Formula  Symmetry  Theory  Result
tetragonal Mn$_{4}$Co$_{3}$Ni  #123  LDA  formation energy per atom 0.1 eV/atom
hexagonal HfPdSb  #189  PBEsol  electronic DOS in a window of about ±0.2 eV centered on the Fermi energy 0.748 states/eV per atom